First-principles data

crystal & case & theory & DOS near EF (about ±0.4 eV) [states/eV per atom] \\
\hline
face-centered cubic Ir & neutral N at an interstitial site (Nᵢ), 27-atom cell & vdW-DF & 0.912 \\